Calculated properties

Crystal, Space group, Case, Theory, Remark, Result
ordered Sn0.5Ge6.5C, Cm, -, rev-vdW-DF2, -, density of states N(E) averaged over approximately EF ± 0.4 eV 0.117 states/eV per atom
Ca6SiGeN6, R3, -, PET-OMAD-S (machine-learned potential), -, average volume per atom 15.4 Å^3/atom
Au2Ca4Ge(10-11), R-3m, 12.9 Å thick, MACE-MPA-0 (machine-learned potential), -, surface energy σ 0.57 J/m^2
Ni3V2O8, Cmce, "Ti substituting for V, 1 in 4", r²SCAN+rVV10, -, total spin moment ms of the cell 11 μB; largest atomic spin magnetic moment 1.620 μB
Bi4Au2Rh, C2/m, "neutral Au_Rh center, supercell size: 28 atoms", HSEsol, -, density of states N(E) averaged over approximately EF ± 0.4 eV 0.396 states/eV per atom
ordered In0.6Al0.4P, C2/m, "Zn_Al center, 1 out of 6", DFT (LDA), doubtful: it includes the strain energy of another functional's geometry, substitution energy E_sub 1.10 eV
Al4Cu3AgTi4, Amm2, "neutral v_Cu center (site 2 of 2), supercell size: 36 atoms", DFT (r2SCAN), -, density of states N(E) averaged over approximately EF ± 0.4 eV 0.532 states/eV per atom; degree of spin polarisation around EF -1.30 %; total spin moment ms of the cell 15.82 μB; largest atomic spin magnetic moment 1.225 μB
PbI2, -, "Ag_Pb center in a sheet, 1 out of 12", HISS, -, total spin moment ms of the cell 1 μB; largest atomic spin magnetic moment 0.190 μB
GaNi3La2Ge4, P-4m2, "neutral Ga_La center, supercell size: 30 atoms", DFT (r2SCAN), -, mean outward displacement of first-shell atoms from the defect site -0.066 Å; largest atomic shift in the host crystal 1.780 Å
SrCuBi, P-6m2, -, optB88-vdW, -, density of states N(E) averaged over approximately EF ± 0.4 eV 0.245 states/eV per atom
MnCu2GeS4, I-42m, "Cd_Cu center, 1 out of 8", MACE-MPA-0+D3(BJ) (machine-learned potential), -, substitution energy E_sub 0.03 eV
CuRuNb, I4mm, -, hybrid DFT (HSE06), -, density of states N(E) averaged over approximately EF ± 0.2 eV 0.319 states/eV per atom; mean Fermi speed 2.748 10⁵ m/s
ScFeSi, I4/mmm, -, DFT-PBEsol, -, a 3.837 Å; lattice constant c 12.32 Å; crystal density 4.718 g cm⁻³; mean nearest-neighbour distance 2.446 Å; shortest interatomic distance d_min 2.336 Å
MnVSb2O8, Cmmm, "(100) surface, 9.7 Å film", r²SCAN+rVV10, -, net magnetization 0.28 μB per atom
Hf2Zr3Se4Te6, Cm, "sheet, 1 layer", rVV10, -, calculated band gap 0.00 eV
CaSr2(110), I4/mmm, 11.6 Å thick, DFT (r2SCAN), -, density of states N(E) averaged over approximately EF ± 0.2 eV 1.247 states/eV per atom